Calculated properties

| Compound | System | Functional | Remark | Result |
|---|---|---|---|---|
| Cl atoms adsorbed on the η2-phase CuAl (001) surface, Al/Cu-terminated, in the b < c < a cell setting | 1.23 nm² of surface per periodic cell | rev-vdW-DF2 | not checked against measurements | mean formation energy per adsorbate at 0.8 per nm², against Cl$_2$(g) -2.64 eV; mean formation energy per adsorbate at 4.1 per nm², against Cl$_2$(g) -2.50 eV; mean formation energy per adsorbate at 5.7 per nm², against Cl$_2$(g) -2.37 eV |
| adlayer of NH$_2$ on the Al-terminated (110) surface of D0₂₃-type ZrAl$_3$ | 1.47 nm² of surface per periodic cell | optB88-vdW//rev-vdW-DF2 | not checked against measurements; the surface itself rearranges; at best metastable in rev-vdW-DF2; lies above a mixture of thinner and denser layers in rev-vdW-DF2; may be far too high, as forms that rebuild the surface were set aside | adlayer formation energy per adsorbate at 15.0/nm², with gaseous NH$_3$ and H$_2$ as reference states -0.48 eV |
| adlayer of Cp on Al-terminated NiAl(100) | 1.49 nm² of surface per periodic cell | RPBE//rev-vdW-DF2 | not checked against measurements | adlayer formation energy per adsorbate at 4.7/nm², with gaseous CH$_4$ and H$_2$ as reference states 6.66 eV |
| adsorbed NH$_2$ on the Si/Ti-terminated (0001) surface of Ti$_5$Si$_3$ | 1.44 nm² of surface per periodic cell | RPBE//rev-vdW-DF2 | not checked against measurements; the surface itself rearranges; at best metastable in rev-vdW-DF2; the program warned about an electronic state | adlayer formation energy per adsorbate at 13.9/nm², with gaseous NH$_3$ and H$_2$ as reference states 0.31 eV |
| surface-bound Al(CH$_3$) on the (100) facet of rhodium | 1.16 nm² of surface per periodic cell | r²SCAN+rVV10//rev-vdW-DF2 | not checked against measurements; at best metastable in rev-vdW-DF2; a forced packing, past saturation | adsorbate formation energy averaged over the layer, 11.2 nm⁻², with chemical potentials set by Al(s), CH$_4$(g) and H$_2$(g) -1.35 eV; adsorbate formation energy averaged over the layer, 12.0 nm⁻², with chemical potentials set by Al(s), CH$_4$(g) and H$_2$(g) -1.04 eV |
| adsorbate layer of CH$_3$O on Ni$_2$Al$_3$(10$\bar{1}$1) with Al termination | 1.21 nm² of surface per periodic cell | RPBE//rev-vdW-DF2 | not checked against measurements; the surface itself rearranges; may be far too high, as forms that rebuild the surface were set aside | average formation energy per adsorbate at a coverage of 11.6 nm⁻², relative to gas-phase CH$_4$, H$_2$O and H$_2$ 0.95 eV |
| surface-bound SiF on the (100) facet of iridium | 1.19 nm² of surface per periodic cell | optB88-vdW//rev-vdW-DF2 | at best metastable in rev-vdW-DF2; a forced packing, past saturation | average formation energy per adsorbate at a coverage of 14.3 nm⁻², relative to gas-phase HF, SiH$_4$ and H$_2$ -2.43 eV |